Pb4TeSO10 in Cm was studied in MACE-MPA-0 (machine-learned potential), where its volume equals 18 Å³/atom.
Li2PtBr6 in P-31m was studied in mBEEF, where its electron effective mass equals 2.06 m_e.
Cu5Al4(110) surface in I4/mmm (16.7 Å film) was studied in r²SCAN, where its density of states within about 0.2 eV of the Fermi level equals 0.328 states/eV per atom.
A V_Ca⁰ center (20-fold site) in Ca3Cu7Ga2 in C2/m (36-atom cell) was studied in r²SCAN, where its mean outward shift of the defect site's first shell of neighbours equals -0.057 Å and its largest shift of a host atom equals 0.405 Å.
Within r²SCAN, MgSc2Ge2(101) surface in P4/mbm (12.0 Å film) is found to have a mean distance to the nearest neighbour of 2.644 Å, a distance between the film's outermost nuclei of 11.09 Å and a shortest distance between two atoms of 2.464 Å.
Within LDA+U, the (010) surface of BaV2O6 in P21/c (7.9 Å film) (remark: doubtful: it includes the strain energy of another functional's geometry) is found to have a surface energy of 0.9 J/m2.
Within HSE06, Zr3CoNi2Al3(10-10) surface in P-62m (17.6 Å film) is found to have a work function of 3.7 eV.
Within PBEsol, Sc3Pd2Zn3 in P-62m is found to have a volume of 18 Å³/atom.
A V_Sb⁰ center in Cs4Cu2SbBi in Amm2 (32-atom cell, from the pure elements) was studied in SevenNet-0 (machine-learned potential), where its formation energy equals 2.0 eV.
The (100) surface of Au8Ag3 in C2/m (13.2 Å film) was studied in r²SCAN, where its density of states within about 0.2 eV of the Fermi level equals 0.252 states/eV per atom.
Within r²SCAN, L12 TiIr3(311) surface (4.6 Å film) is found to have a mean distance to the nearest neighbour of 2.575 Å, a distance between the film's outermost nuclei of 3.186 Å and a shortest distance between two atoms of 2.521 Å.
Within HSE03, WPt5Zn4(101) surface in P4/mmm (5.5 Å film) is found to have a work function of 4.8 eV.
Within BEEF-vdW, an As_S center (site 7 of 7) in W3SnS7Se in P3m1 (1 in 21) is found to have a density of states within about 0.4 eV of the Fermi level of 0.173 states/eV per atom.
Within r²SCAN, a Cu_Mg center in magnesium metavanadate in C2/c (1 in 4) is found to have a substitution energy of 5.2 eV.
A freestanding sheet of WMoS3Se in Cm (1 layer) was studied in rVV10 (remark: doubtful), where its electron affinity equals 4.4 eV.
Within SevenNet-0+D3(BJ) (machine-learned potential), In2Ga2S3Se in Cm is found to have a formation energy of -0.6 eV/atom.
Within revTPSS, ZrTiNb2Si8 in C222 is found to have a computed band gap of 0.0 eV.
In2Ga3PSb4 in R3m was studied in PBEsol, where its formation energy equals -0.1 eV/atom.
Within HSE06, Zr2Ni3Sn2 in R3m is found to have a computed band gap of 0.0 eV.
Within MACE-MPA-0 (machine-learned potential), La6NbO12 in R-3 is found to have a lowest optical phonon at the zone centre (negative if imaginary) of 70.84 cm⁻¹.
Au2AgSn in P4/mmm was studied in TM, where its density of states within about 0.4 eV of the Fermi level equals 0.301 states/eV per atom.
Within PBEsol, a V_Ag⁰ center in AgMnInTe3 in P1 (36-atom cell) (remark: doubtful) is found to have a net spin moment of the cell of 0.158 μB and a largest spin moment on one atom of 4.154 μB.
zirconium disulfide(100) surface in P21/m (14.4 Å film) was studied in MACE-MPA-0 (machine-learned potential), where its surface energy equals 0.1 J/m2.
Within HISS, Sc5PS4(001) surface in Immm (9.1 Å film) is found to have a computed band gap of 0.0 eV.
La3IrAu(110) surface in Cmcm (11.9 Å film) was studied in HSE06, where its work function equals 2.8 eV.
The (100) surface of CsCuS in Cmcm (10.5 Å film) was studied in r2SCAN+SOC, where its ionization potential equals 2.2 eV.
A thin (010)-oriented layer of PdNi2P (about 8 Å thick (on the ordered crystal's own axes), with Pt for the outermost Pd) was studied in OFR2, where its work function equals 5.1 eV.
Sc2NiAl(110) surface in P4/mmm (9.1 Å film) was studied in HSE06, where its work function equals 3.7 eV.
Within HSE03, a sheet of InSbSe in Cm (1 layer) is found to have a computed band gap of 1.9 eV.
Within N12, Fe3Co3NiPt in C2/m is found to have a volume of 11 Å³/atom.
Ca substituting for Na in NaSc2BiO6 in R3 (1 in 4) was studied in PBEsol (remark: doubtful), where its net spin moment of the cell equals 0.471 μB and its largest spin moment on one atom equals 0.026 μB.
A Nb_Zr center in Zr2V3W in R-3m (12.5% Nb) was studied in PBEsol, where its density of states within about 0.4 eV of the Fermi level equals 1.327 states/eV per atom.